Computed values

HSE06 predicts that Ge substituting for As (8-fold site) in Zr3Ti4As4 (Immm) (8.33% Ge) has an average DOS within approximately ±0.4 eV of the Fermi level of 0.452 states/eV per atom.